First-principles data

At the r2SCAN level, Y4AuGa12 [Im-3m] shows a field gradient Vzz (Y) of 5.45 ×10²¹ V/m², a field gradient's asymmetry (Y) of 0.00 and a field gradient Vzz (Au) of 0.00 ×10²¹ V/m².
At the r2SCAN level, ordered Hf0.5Ti0.5CoIrGa [P-4m2, no. 115] shows a states at the Fermi level per eV per atom of its element (Hf 5d) of 0.27, a states at the Fermi level per eV per atom of its element (Ti 3d) of 0.45, a states at the Fermi level per eV per atom of its element (Co 3d) of 0.27, a states at the Fermi level per eV per atom of its element (Ir 5d) of 0.23, a states at the Fermi level per eV per atom of its element (Ga 4s) of 0.020 and a states at the Fermi level per eV per atom of its element (Ga 4p) of 0.20.
In experiments on NpSi2 (I41/amd), the density is 9.03 g/cm³ (tetragonal, C_c (ThSi2 type), calculated from lattice constants, X-ray). According to r2SCAN, NpSi2 [I41/amd] has a density of 8.55 g/cm³.
According to r2SCAN+rVV10, recoil-free γ-ray resonance absorption by antimony-121 in CsSbTe2 [P21/c, no. 14] has an isomer shift against InSb (Sb) of -4.22 mm/s, a quadrupole coupling (Sb) of 7.12 mm/s, a field gradient Vzz (Sb) of -16.2 ×10²¹ V/m² and a field gradient's asymmetry (Sb) of 0.77.
According to r2SCAN+rVV10, RaSeCl [Immm, no. 71] has an electron density of states mass of 2.5 m_e, an effective density of conduction states at 300 K of 9.7e+19 per cm³, a distance to the next conduction band of 1.52 eV, a hole mass of 1.7 m_e, a hole density of states mass of 3.6 m_e and an effective density of valence states at 300 K of 1.7e+20 per cm³.
At the r2SCAN level, Zn2Pd4ScY [R-3m, no. 166] shows an absorption of a small sphere in water (400 to 700 nm) of 27 μm²/μm³ and an absorption of a small sphere in water (700 to 1350 nm) of 5.1 μm²/μm³.
According to r2SCAN, CaRa2SeO6 [Fm-3m, no. 225] has a mean Bader charge (Ra) of 1.62 e, a mean Bader charge (Ca) of 1.59 e, a mean Bader charge (Se) of 2.82 e and a mean Bader charge (O) of -1.27 e.
According to r2SCAN, AgAl5 [P-1] has a shear modulus of 39.9 GPa, a Young's modulus of 105 GPa, a Poisson ratio of 0.32, a density of 4.15 g/cm³, a hydrostatic bulk modulus of 95.3 GPa and a universal anisotropy index of 0.17.